Computed values

two-atom system of uncharged B and Zr in free space, spin treatment: unrestricted, state: lowest found; scalar-relativistic r2SCAN; 2M_S at R = 0.9 Å: 1; 2M_S at R = 1 Å: 1; 2M_S at R = 1.1 Å: 1; 2M_S at R = 1.2 Å: 1; 2M_S at R = 1.3 Å: 1; 2M_S at R = 1.4 Å: 1
an isolated pair of neutral Rb and Tc atoms, lowest electronic state found, spin-unrestricted; scalar-relativistic CCSD(T) (remark: unlike r2SCAN's); 2M_S at R = 1.6 Å: 2; 2M_S at R = 1.8 Å: 2
an isolated pair of neutral Pd and W atoms, lowest electronic state found, spin-unrestricted; scalar-relativistic LDA (remark: unlike r2SCAN's); 2M_S at R = 1.3 Å: 2; 2M_S at R = 1.6 Å: 2
two-atom system of uncharged Y and In in free space, spin treatment: unrestricted, state: lowest found; scalar-relativistic Hartree-Fock (remark: unlike r2SCAN's); 2M_S at R = 1.3 Å: 4; 2M_S at R = 1.4 Å: 4; 2M_S at R = 1.5 Å: 4; 2M_S at R = 1.6 Å: 4; 2M_S at R = 2.2 Å: 4
two-atom system of uncharged Mn and Sn in free space, spin treatment: unrestricted, state: lowest found; scalar-relativistic LDA (remark: unlike r2SCAN's); 2M_S at R = 1 Å: 3; 2M_S at R = 1.2 Å: 1; 2M_S at R = 1.4 Å: 1; 2M_S at R = 1.5 Å: 3; 2M_S at R = 1.6 Å: 3
an isolated pair of neutral As and Xe atoms, lowest electronic state found, spin-unrestricted; scalar-relativistic r2SCAN; 2M_S at R = 1.4 Å: 1; 2M_S at R = 1.5 Å: 1; 2M_S at R = 1.6 Å: 1; 2M_S at R = 1.8 Å: 1; 2M_S at R = 2 Å: 1; 2M_S at R = 2.2 Å: 1
two-atom system of uncharged Li and Sc in free space, spin treatment: unrestricted, state: lowest found; scalar-relativistic r2SCAN; 2M_S at R = 1.3 Å: 2; 2M_S at R = 1.4 Å: 2; 2M_S at R = 1.5 Å: 2; 2M_S at R = 1.6 Å: 2; 2M_S at R = 1.8 Å: 2
an isolated pair of neutral Na and Cd atoms, lowest electronic state found, spin-unrestricted; scalar-relativistic r2SCAN; 2M_S at R = 1.8 Å: 1; 2M_S at R = 2 Å: 1; 2M_S at R = 2.2 Å: 1; 2M_S at R = 2.4 Å: 1; 2M_S at R = 2.6 Å: 1; 2M_S at R = 2.8 Å: 1
two-atom system of uncharged Fe and Nb in free space, spin treatment: unrestricted, state: lowest found; scalar-relativistic r2SCAN; 2M_S at R = 0.25 Å: 1; 2M_S at R = 0.3 Å: 1; 2M_S at R = 0.35 Å: 1; 2M_S at R = 0.4 Å: 1; 2M_S at R = 0.45 Å: 1; 2M_S at R = 0.5 Å: 1
two-atom system of uncharged B and P in free space, spin treatment: unrestricted, state: lowest found; scalar-relativistic LDA (remark: unlike r2SCAN's); 2M_S at R = 1.5 Å: 0.00
two-atom system of uncharged Br and Ru in free space, spin treatment: unrestricted, state: lowest found; scalar-relativistic r2SCAN; 2M_S at R = 2.2 Å: 3
two-atom system of uncharged Li and Y in free space, spin treatment: unrestricted, state: lowest found; scalar-relativistic MP2 (remark: unlike r2SCAN's); 2M_S at R = 0.4 Å: 2